First-principles data

the gas-phase reaction SiH3Cl + HF → SiH2FCl + H2 was studied in ωB97M-V//PBE0-D3(BJ) (remark: not checked against measurements; the barrier from the reactants' complex may be much higher), where its Δ‡H (one step, 298 K, from separated reactants) equals 113.0 kJ mol⁻¹, its Gibbs free energy of activation at 298 K and 1 bar (one step, relative to separated reactants) equals 152 kJ mol⁻¹, its Gibbs free energy of activation at 500 K and 1 bar (one step, relative to separated reactants) equals 179 kJ mol⁻¹ and its Gibbs free energy of activation at 700 K and 1 bar (one step, relative to separated reactants) equals 206 kJ mol⁻¹. a free pair of neutral boron and xenon atoms (lowest electronic state found, head-on collision, by centre-of-mass energy) was studied in scalar-relativistic LDA (remark: not checked against measurements), where its r_min(E = 1000 eV) equals 0.413 angstrom and its r_min(E = 3000 eV) equals 0.2588 angstrom. Within DFT-HSE06, Cr_Ta in anosovite-type Ta3N5 (on the 8f site with 6 N neighbours at a mean 2.09 Å) (remark: less sure for a partly filled d or f shell; this method missed its lab check) is found to have a (+/0) donor level above the valence band of 0.37 eV, a (+/0) donor level below the conduction band of 1.90 eV, a (0/-) acceptor level above the valence band of 0.69 eV, a (0/-) acceptor level below the conduction band of 1.58 eV, a (-/2-) double acceptor level above the valence band of 1.00 eV and a (-/2-) double acceptor level below the conduction band of 1.27 eV. A C atom (in C2H7Si; bonded to 3 H and Si; one of 2 alike) of reacted SiHMe3 (split into C2H7Si (on Al and N) and CH3 (on Al)) on bare AlN(10-10) (coverage 1.08 per nm²) was studied in HSE06 ΔSCF on r²SCAN+rVV10 geometries (remark: not checked against measurements; other products may be lower), where its core-level C 1s binding-energy shift (relative to C bonded to 3 H and Si in gaseous SiHMe3) equals -0.76 eV. Within PBE0-D3(BJ), the gas-phase reaction HfMe4 + NH3 → HfMe3(NH2) + CH4 (remark: not checked against measurements; the barrier from the reactants' complex may be much higher) is found to have a Δ‡H (one step, 298 K, from separated reactants) of 26.7 kJ mol⁻¹ and an entropic term ΔS‡ of the one-step barrier at 298 K and 1 bar, measured from separated reactants of -143 J/(mol K). An O atom (bonded to C, and to Si of the surface) of intact adsorbed COS on clean (010) face of orthorhombic NiSi (Pnma, shortest axis b) (coverage 0.89 per nm²) was studied in r²SCAN ΔSCF on r²SCAN+rVV10 geometries (remark: not checked against measurements; the thin slab distorts; the surface is metastable, as it has a lower form), where its O 1s binding energy plus the adsorbate-free surface's work function minus the 1s binding energy of O bonded to C in gaseous COS equals -3.90 eV, its initial-state term of ΔEB(O 1s) relative to O attached to C in COS gas, after adding the work function Φ of the adsorbate-free surface equals -0.28 eV and its final-state contribution to the O 1s core-level shift relative to O bonded to C in gas-phase COS, with the work function of the adsorbate-free surface added equals -3.62 eV. An In atom (bonded to 4 O and 1 H; to 5 O without the defect; 1.94 Å from the defect) at an O vacancy holding one H (charge +1; as H on metal; the missing O was bonded to 2 In and 1 Ga; nearest metals Ga at 1.5 Å, In at 2.2 Å, In at 2.7 Å, Ga at 3.5 Å and Ga at 3.6 Å) in non-crystalline InGaZnO4 formed by cooling at 270 kelvin per picosecond was studied in LAK on r²SCAN geometries (remark: such values missed their lab check, which had only other elements; a learned potential made the glass), where its C_Q (e²qQ/h) of ¹¹⁵In equals -120 MHz. Hf0.5Zr0.5O2 in the polar orthorhombic Pca2_1 phase ((001) film at +3% biaxial strain, one quasi-random Hf16Zr16O64 cell, uniform polarization reversal through the tetragonal structure) was studied in r²SCAN+rVV10 (remark: not checked against measurements; the tetragonal structure is no minimum here, so the path may pass by others), where its spontaneous polarisation along c, taken as half the switched charge equals 40.9 μC/cm². a free pair of neutral beryllium and platinum atoms (lowest electronic state found, head-on collision, by centre-of-mass energy) was studied in scalar-relativistic r²SCAN (remark: not checked against measurements), where its r_min(E = 300 eV) equals 0.588 angstrom, its r_min(E = 1000 eV) equals 0.3936 angstrom and its r_min(E = 3000 eV) equals 0.2522 angstrom. Within DD-PBE0 on HSE06 geometries, F on O's site next to a vacancy of Ge in rutile GeO2 (P42/mnm) (charge -2, spin 1/2, about Cs symmetry, nucleus: Ge with 6 O at 1.77 to 1.95 Å, 3.36 Å from the atom with the most spin, mean of 2 alike) is found to have an e²qQ/h of ⁷³Ge of 47.1 MHz and a net spin within the atom's Voronoi cell of -0.001 electrons. Within LDA + Kubo-Greenwood on PBEsol geometries, random substitution of nitrogen by chlorine in cubic HfN (Fm-3m) (5.8 per 100 lattice sites, or 12% of the N sites, atoms at rest, averaged over directions) (remark: not checked against measurements) is found to have a residual electrical resistivity of 32.9 uOhm cm and a residual electrical resistivity normalized by defect concentration of 5.7 μΩ cm per % of sites. Within HSE06 + Boltzmann transport with a constant mean free path, hexagonal BaPtSb (P-6m2) (r2SCAN structure) (remark: the same calculation in r2SCAN missed its lab check; without dispersion, so weakly bound layers or chains may lie too far apart; so anisotropic that a polycrystal's value can lie far from the mean) is found to have an ordinary Hall coefficient R0 at 295 K in a weak field parallel to a (negative for electron-like carriers) of 7.56 ×10⁻¹⁰ m³/C, a low-field ordinary Hall coefficient RH at 295 K for B ∥ c of 5.76 ×10⁻¹⁰ m³/C and a direction-averaged ordinary low-field Hall coefficient RH at 295 K (negative for electrons) of 6.96 ×10⁻¹⁰ m³/C. Within r²SCAN+rVV10, MoCl5 adsorbed on a full inhibitor layer of acetic acid (bound by AcOH + OH* → C2H3O2* + H2O; 5.7 per nm²) on (0001) surface of wurtzite CoO bearing 5.7 bridging OH groups per square nanometre, representing cobalt native oxide (1.40 nm² cell) (remark: not checked against measurements; its electronic state is in doubt; the adsorbed precursor is ionized, so this holds only at about one per cell) is found to have an E_ads of the molecule (negative = bound) of -0.95 eV. Within r²SCAN+rVV10 on rescaled r²SCAN geometries, the C–vacancy complex in cubic Rh (Fm-3m) (vacancies in equilibrium, under 1 bar each of CH4 and H2, if no compound forms) (remark: not checked against measurements) is found to have a log10 of the equilibrium concentration of dissolved C in atoms per host atom at 100 °C of -38.4, a log10 of the equilibrium concentration of dissolved C in atoms per host atom at 400 °C of -18.6 and a log10 of the equilibrium concentration of dissolved C in atoms per host atom at 800 °C of -9.2. The (111) face of cubic RhAl (Pm-3m) (15.5 Å slab, with a stepped cut in a cell of 4.21 × 7.29 Å, for the outermost Rh atom) was studied in DFT-r2SCAN, where its partial charge from Bader analysis equals -1.54 e and its d_min(Rh-Al) equals 2.372 angstrom. AlMe3 adsorbed on W(110), with half a layer of O in threefold hollows (2×1) (coverage 0.88 per nm², intact) was studied in r²SCAN+rVV10 (remark: at best metastable, as a reacted form is lower in r2SCAN+rVV10), where its deformation energy of the surface equals 0.64 eV, its ΔE_def of the adsorbate equals 1.64 eV, its adsorbate-surface interaction energy relative to the deformed fragments equals -3.62 eV and its nonlocal dispersion contribution to the adsorption energy equals -0.52 eV. Within HSE06 on r²SCAN geometries, a Zn atom (neighbours O at 1.87, 1.92 and 2.00 Å; nearest metal In at 2.81 Å; 2.88 Å from the defect) at an O vacancy holding one H (charge 0; as H on metal; the missing O was bonded to 2 In and 1 Zn; nearest metals In at 2.3 Å, Zn at 2.5 Å, Zn at 2.6 Å, In at 2.7 Å and In at 2.8 Å) in amorphous In-Zn oxide (In:Zn = 1:5) (remark: not checked against measurements; a learned potential made the glass; the structure isn't a minimum in HSE06; the isotropic part lacks core polarization; this form is never the stable one in HSE06) is found to have an a_iso(⁶⁷Zn) of 139 MHz, a principal value of A(⁶⁷Zn) with the smallest magnitude of 126 MHz, an intermediate-magnitude principal value of the ⁶⁷Zn hyperfine tensor of 131 MHz and a ⁶⁷Zn hyperfine coupling Azz (largest-magnitude principal value) of 160 MHz. Within transition-state theory on r²SCAN+rVV10, the reaction Si-H* + SiHCl3 → Si-Cl* + SiH2Cl2 (ligand's swap with surface hydrogen) on Si(100)-2×1 fully terminated by H–Si–Si–H dimers (1.18 nm² cell) (remark: not checked against measurements) is found to have a log10(k/s⁻¹) from the adsorbed state at 300 °C of -1.3 and a log10(k/s⁻¹) from the adsorbed state at 400 °C of 0.8. a free pair of neutral vanadium and copper atoms (lowest electronic state found, head-on collision, by centre-of-mass energy) was studied in scalar-relativistic Hartree-Fock (remark: not checked against measurements), where its r_min(E = 3000 eV) equals 0.3595 angstrom. Within PBE0-D3(BJ)//ωB97X-D3(BJ), the gas-phase ion-pair formation e⁻ + ScCp2 → ScCp⁺ + Cp⁻ + e⁻ (remark: not checked against measurements) is found to have a 0 K thermochemical threshold energy of 8.12 eV. the step MoO2Br2* + Si* → MoO2Br* + SiBr* on Mo(110) with a preadsorbed Si coverage of 10.7 nm⁻² (1.12 nm² cell) was studied in optB88-vdW//rev-vdW-DF2 (remark: the same calculation in rev-vdW-DF2 missed its lab check on clean surfaces' barriers; the surface itself rearranges; only an estimate, as no saddle converged), where its transition-state energy relative to that on the clean surface, both referenced to the gas phase equals 2.77 eV. A Si atom (bonded to 4 O at 1.59 to 1.66 Å; 2.4 Å into the amorphous SiO2 from the Si/SiO2 interface at the channel's upper face) in a stack of La-incorporated HfO2/SiO2 on Si(001) was studied in PBEsol ΔSCF on HSE06 geometries (remark: atoms' shifts narrowly missed their lab check; one small model of the interface; the frozen core made Si's shifts 12% too large in test molecules; includes this model's interface dipole), where its Si 2p CLS vs. mean BE inside the Si equals 3.79 eV, its initial-state contribution to the Si 2p core-level shift relative to the mean line inside the Si equals 1.81 eV and its core-hole screening contribution to the Si 2p shift with respect to the average line inside the elemental silicon equals 1.98 eV. Within ωB97M-V//ωB97X-D3(BJ), loss of I⁻ from gaseous InClI2⁻ to give InClI (remark: not checked against measurements) is found to have a dissociation energy at 0 K of 2.04 eV. A free-standing 1.37 nm thick (100) film of ZrN (Fm-3m) (6 atomic layers) was studied in PBEsol on rescaled r²SCAN geometries (remark: not checked against measurements), where its E − E_bulk per atom at 0 K equals 0.170 eV atom⁻¹ and its excess energy per unit nominal surface area at 0 K equals 1.58 J m⁻².